First-principles data

| crystal | space group | system | measured | theory | result |
|---|---|---|---|---|---|
| La2Pd2Ga4SiGe | Pmn21 | 2 + 2 superlattice | - | vdW-DF-C09 | DOS within ~0.4 eV of EF 0.295 states/eV per atom |
| β-PbO | Pbcm | - | band gap 2.8 eV (massicot) | DFT-HSE06 | calculated VBM–CBM gap 3.0 eV |
| NiAuAg2 | R3m | - | - | v2-sregTM | total magnetic moment per atom 0.1 μB per atom |
| Ti2Cd | I4/mmm | - | - | DFT-HSE06 | ΔHf -0.1 eV/atom |